compound  system  functional  remark  log10 of the defect diffusion coefficient along [010] in cm²/s at 300 °C  log10(δD_s / cm³ s⁻¹) at 100 °C along [010], stoichiometric crystal  log10(δD_s / cm³ s⁻¹) at 300 °C along [010], stoichiometric crystal  log10(δD_s / cm³ s⁻¹) at 400 °C along [010], stoichiometric crystal
the Ni adatom on Si-terminated MnP-type NiSi(101)  top atoms shifted to the lowest form found in the cut's own cell  r2SCAN + transition-state theory with r2SCAN vibrations  this method missed its lab check on pure metals' adatoms; may depend on the cell's size; this form of the face wouldn't be stable in equilibrium  -8.0  -22.1  -18.3  -17.3